Simulation summary

Crystal  Symmetry  Case  Method  Remark  ⁹¹Zr principal hyperfine coupling constant of smallest magnitude [MHz]  Zirconium-91 principal hyperfine coupling (intermediate in magnitude) [MHz]  A(⁹¹Zr) principal value (largest in magnitude) [MHz]
monoclinic ZrO2  P21/c  Ga on Zr's site, charge 0, spin 1/2, about C1 symmetry, nucleus: Zr with 7 O at 2.05 to 2.29 Å, 2.29 Å from the atom with the most spin  HSE06 hybrid DFT  a lower, rearranged state exists; the isotropic part is numerically unsure by about 3 MHz; the isotropic part lacks core polarization  8.23  8.83  10.3
ordered Hf0.5Zr0.5O2  Pc, no. 7  La_Zr-Al_Hf associate, polar orthorhombic phase, Hf and Zr in alternate (001) planes, charge -1, spin 1/2, about C1 symmetry, nucleus: Zr with 7 O at 2.06 to 2.28 Å, 2.14 Å from the atom with the most spin  HSE06 hybrid DFT  this charge is never the stable one; the isotropic part is numerically unsure by about 3 MHz; the isotropic part lacks core polarization  13.7  14.6  14.8